DFT results

(100) Mo2Ti3WC6 surface (#12), film 13.7 angstroms in thickness | PBEsol | WF: 4.2 eV
Ga3Sc10Sb3 (#189), neutral antimony vacancy, 32 atoms per supercell, pure elements as reference | r2SCAN | formation energy E_f: 3.9 eV
Ru2CoIr12 (#87) | BEEF-vdW | calculated band-gap energy: 0.0 eV
NiRu5Nb4 (#12) | PET-OMat-S (machine-learned potential) | modulus of rigidity (Hill average): 80.74 GPa | Hill-averaged Young's modulus: 216.6 GPa | polycrystalline Poisson's ratio ν (Hill average): 0.342 | isotropic aggregate VP: 5.777 km/s | shear sound speed (polycrystalline): 2.833 km/s | θD from the mean sound velocity: 380.4 K
Ti2VMoC4 (R3m), W substituting for V, 1 in 4 | HISS | electronic density of states near the Fermi level (within about 0.4 eV): 0.244 states/eV per atom
(10-11) Sn2AuNi2Sb2 surface (#166), film 11.0 angstroms in thickness | OFR2 | electronic density of states near the Fermi level (within about 0.2 eV): 0.542 states/eV per atom
keithconnite (Pd20Te7), cobalt substituting for palladium (site 1 of 4), 1-in-20 replacement | r2SCAN | lattice parameter a: 11.91 Å | unit-cell edge length c: 11.28 Å | average of the 10 shortest interatomic distances from the doping site: 2.738 Å | relative change in volume per atom: -0.543 %
(100) HgAg2GeSe4 surface (#121), film 5.9 angstroms in thickness | PBEsol | conduction band minimum below the vacuum level: 4.5 eV